Computed values

Rb4BeP2 in R-3m | r2SCAN+SOC (remark: doubtful: it includes the strain energy of another functional's geometry) | formation energy from the elements -0.49 eV/atom
Ti4SiN3 in P63/mmc | r2SCAN | lattice parameter a 2.994 Å | length of lattice vector c 22.53 Å